HCOO on Rh(211) with 1.7 hfac nm⁻² preadsorbed, 1.78 nm² cell, hfac: hexafluoroacetylacetonate / optB88-vdW//rev-vdW-DF2 (remark: the same calculation in rev-vdW-DF2 missed its lab check on clean surfaces; the layer has a lower arrangement that the search missed; the search may have missed a lower arrangement of the layer; the clean surface's cell may differ in width) / change in adsorption energy from the clean surface (positive if weaker): -0.06 eV
3R-MoS2, K at an interstitial site, growth conditions chosen to minimise the dopant's formation energy, K chemical potential -1.59 eV referenced to the element / r²SCAN+rVV10 with HSE06 band edges + a hydrogenic model with r²SCAN's band mass (remark: a lower state may be missing; not converged with the cell's size; not checked against measurements) / formation energy with Fermi level at valence band top (charge 0): 3.24 eV
interstitial-type O defect near the boundary of non-crystalline HfO2 on non-crystalline InGa3Zn2O8, distance to interface 1 = 0.7 Å, in a-HfO2, CN(O) = 2 at q = +2, CN(Hf) = 2 and CN(Zn) = 2 at q = -2 / HISS (remark: one site in one model; shallow levels aren't counted; includes a wider rearrangement of the stack) / stable charge with the Fermi level at the VBM of amorphous InGa3Zn2O8: 2 e / stable charge with the Fermi level at the CBM of amorphous InGa3Zn2O8: -2 e
2H-AlN, defect pair of Zr substituting for Al and Ca substituting for Al, q = -1, S = 1/2, approximate Cs symmetry / HSE06 hybrid DFT / net spin on all the Al atoms: 0.18 electrons / net spin on all the Ca atoms: 0.03 electrons / net spin on all the N atoms: 0.26 electrons / net spin on all the Zr atoms: 0.54 electrons
amorphous Ga2O3, O atom (bonded to 3 Ga; 2.82 Å from the defect) at an O vacancy (charge +2; the missing O was bonded to 4 Ga; nearest metals Ga at 2.1 Å, Ga at 2.2 Å, Ga at 2.3 Å, Ga at 2.5 Å and Ga at 3.4 Å) / LAK on r²SCAN geometries (remark: such values missed their lab check; a learned potential made the glass) / quadrupole coupling C_Q of ¹⁷O: 5.22 MHz
hydroxyl-covered α-Al2O3(1-102) with terminal OH at 4.1/nm² and bridge-bonded OH at 4.1/nm², gain peak (mostly the O-H stretch of hydrogen-bonded OH bonded to three Al; the 2nd highest in wavenumber of 3 such) in the infrared difference spectrum (after less before, reacting groups only, field normal to the surface, 20 cm-1 line width) of the step O-H* + SiMe3(NMe2) → O-SiMe3* + HNMe2, in-plane cell area of 1.2 nm² / r²SCAN+rVV10 (remark: such values missed their lab check in r2SCAN+rVV10; the product may have lower forms) / harmonic wavenumber: 2925 cm-1
gas-phase protolysis MoHCp2F + HF → MoCp2F2 + H2 / transition-state theory with Eckart tunneling on PBE0-D3(BJ)//ωB97X-D3(BJ) (remark: the same calculation in ωB97M-V missed its lab check on rates) / log10 of the rate constant in cm³ molecule⁻¹ s⁻¹ (100 °C, high-pressure limit): -38.0 / log10 of the rate constant in cm³ molecule⁻¹ s⁻¹ (200 °C, high-pressure limit): -32.6 / log10 of the rate constant in cm³ molecule⁻¹ s⁻¹ (300 °C, high-pressure limit): -29.1 / log10 of the rate constant in cm³ molecule⁻¹ s⁻¹ (400 °C, high-pressure limit): -26.5
amorphous oxide with a metal composition of In:Ga:Zn = 4:1:1, O atom (bonded to 1 In, 1 Ga and 2 Zn; 3.61 Å from the defect) at an O vacancy holding one H (charge -1; as H on metal; the missing O was bonded to 2 In, 1 Ga and 1 Zn; nearest metals In at 1.7 Å, Ga at 1.8 Å, Zn at 2.3 Å, In at 2.5 Å and Zn at 3.8 Å) / r2SCAN meta-GGA (remark: such values missed their lab check; a learned potential made the glass; metals trap two of the electrons, and in HSE06 such forms are almost never as stable as charge +1) / quadrupole coupling C_Q of ¹⁷O: -3.06 MHz / field-gradient asymmetry η: 0.70
zinc-blende GaP, antisite Ga on the P sublattice, overall spin moment 2 μB when the defect charge is 0, 1 μB when it is -1 / r2SCAN meta-GGA (remark: the spin is unsure; such values missed their lab check) / emission width at 0 K (electron capture at charge 0): 0.18 eV / emission width at 0 K (hole capture at charge -1): 0.15 eV
the transition state of the gas-phase abstraction ReCl5 + CH3 → ReCl4 + CH3Cl, quartet path / ωB97X-D3(BJ) / magnitude of the imaginary frequency: 306 cm-1 / total Hirshfeld charge on the first reactant's atoms: -0.10 e / net spin population on the first reactant's atoms: 2.25
pre-reactive complex for the protonolysis reaction Ti(CH3O)F3 + CH3OH → Ti(CH3O)2F2 + HF in the gas phase, calculated as a singlet / ωB97M-V//ωB97X-D3(BJ) (remark: not checked against measurements) / enthalpy at 298 K relative to the separated reactants: -51.2 kJ/mol
wurtzite Zn0.67Mg0.33O:Sc with 8.33% cation-site substitution and 4.17% of cation sites vacant for charge compensation, fully relaxed Zn26Mg16Sc4O48 supercell, one special quasi-random structure / HSE06 hybrid DFT (remark: not checked against measurements) / static permittivity perpendicular to c (at fixed strain): 7.18 / static permittivity along c (at fixed strain): 10.63